β-Si₃N₄(0001) with surface group densities of 6.0 nm⁻² (OH) and 6.0 nm⁻² (NH), reaction O-H* + HfCl4 → O-HfCl3* + HCl at a full inhibitor layer of bis(dimethylamino)dimethylsilane (bound by SiMe2(NMe2)2 + H* → SiC4H12N* + C2H7N; 2.0 per nm²), in-plane cell area 1.50 nm² / r2SCAN+rVV10 (remark: the slab has a lower form) / Bader charge on the reacting O atom in the transition state: -1.52 e / Bader charge on the reacting H atom in the transition state: 0.43 e / Bader charge on the reacting Hf atom in the transition state: 2.54 e / Bader charge on the reacting Cl atom in the transition state: -0.41 e
m-ZrO₂(1̄11) hydroxylated with 4.5 bridging OH nm⁻², reaction O-[C3H9Si]* + HfCl4 → O-HfCl3* + [C3H9Si]Cl at a full inhibitor layer of (dimethylamino)trimethylsilane (bound by SiMe3(NMe2) + H* → SiC3H9* + C2H7N; 3.0 per nm²), in-plane cell area 1.33 nm² / r2SCAN+rVV10 / Bader charge on the reacting O atom in the transition state: -1.38 e / Bader charge on the reacting Si atom in the transition state: 2.94 e / Bader charge on the reacting Hf atom in the transition state: 2.53 e / Bader charge on the reacting Cl atom in the transition state: -0.71 e
amorphous HfO2 with 6.7 OH per nm², reaction O-H* + HfCp(NMe2)3 → O-Hf(C5H5)(NMe2)2* + HNMe2 (HfCp(NMe2)3 = (cyclopentadienyl)tris(dimethylamido)hafnium) at a full inhibitor layer of trichloro(propyl)silane (bound by Si(nPr)Cl3 + H* → SiC3H7Cl2* + HCl; 2.5 per nm²), 1.19 nm² cell / r2SCAN+rVV10 (remark: a spectator ligand has slipped on or left its metal; an unconfirmed saddle; one patch of a glass that a learned potential made) / Bader charge on the reacting O atom in the transition state: -1.32 e / Bader charge on the reacting H atom in the transition state: 0.54 e / Bader charge on the reacting Hf atom in the transition state: 2.45 e / Bader charge on the reacting N atom in the transition state: -1.27 e
amorphous Al2O3 with 7.2 OH per nm², reaction Mo(cht)(CO)3 → Mo(cht)(CO)2* + CO (Mo(cht)(CO)3 = tricarbonyl(cycloheptatriene)molybdenum), 1.11 nm² cell / r2SCAN+rVV10 (remark: one patch of a glass that a learned potential made; the slab has a lower form) / Bader charge on the reacting O atom in the transition state: -1.40 e / Bader charge on the reacting Mo atom in the transition state: 1.48 e / Bader charge on the reacting C atom in the transition state: 1.05 e
a-SiO₂ (4.1 OH/nm²), reaction O-H* + Mo(C6H6)2 → O-Mo(C6H6)(C6H6·H)* at a full inhibitor layer of acetic acid (bound by AcOH + OH* → C2H3O2* + H2O; 3.4 per nm²), less one molecule per cell,, in-plane cell area 1.45 nm² / r2SCAN+rVV10 (remark: an unconfirmed saddle; one patch of a glass that a learned potential made; the slab has a lower form) / Bader charge on the reacting O atom in the transition state: -1.47 e / Bader charge on the reacting H atom in the transition state: 0.46 e / Bader charge on the reacting Mo atom in the transition state: 1.23 e / Bader charge on the reacting C atom in the transition state: -0.17 e
a-InGaZnO₄ (6.9 OH/nm²), reaction C4H9S* → C4H8 + S* + H* at a full inhibitor layer of butanethiol (bound by BuSH + OH* → C4H9S* + H2O; 5.2 per nm²), in-plane cell area 1.16 nm² / r2SCAN+rVV10 (remark: one patch of a glass that a learned potential made; other bonds change too; the slab has a lower form) / Bader charge on the reacting O atom in the transition state: -1.26 e / Bader charge on the reacting S atom in the transition state: -0.78 e / Bader charge on the reacting H atom in the transition state: 0.46 e
Cu₂O(100) with 5.6 bridging OH/nm² (model of native copper oxide), reaction Ru(tmm)(CO)3 → Ru(tmm)(CO)2* + CO (Ru(tmm)(CO)3 = tricarbonyl(trimethylenemethane)ruthenium) at a full inhibitor layer of acetic acid (bound by AcOH + OH* → C2H3O2* + H2O; 5.6 per nm²), less one molecule per cell,, in-plane cell area 1.43 nm² / r2SCAN+rVV10 / Bader charge on the reacting O atom in the transition state: -1.18 e / Bader charge on the reacting Ru atom in the transition state: 0.89 e / Bader charge on the reacting C atom in the transition state: 1.00 e
amorphous Ta2O5 with 4.7 OH per nm², reaction O-H* + Ru(tmm)(CO)3 → O-Ru(CO)3(tmm·H)* (Ru(tmm)(CO)3 = tricarbonyl(trimethylenemethane)ruthenium) at a full inhibitor layer of aniline (bound by aniline + OH* → C6H6N* + H2O; 3.9 per nm²), less one molecule per cell,, 1.27 nm² cell / r2SCAN+rVV10 (remark: one patch of a glass that a learned potential made; the slab has a lower form) / Bader charge on the reacting O atom in the transition state: -1.12 e / Bader charge on the reacting H atom in the transition state: 0.28 e / Bader charge on the reacting Ru atom in the transition state: 0.96 e / Bader charge on the reacting C atom in the transition state: -0.22 e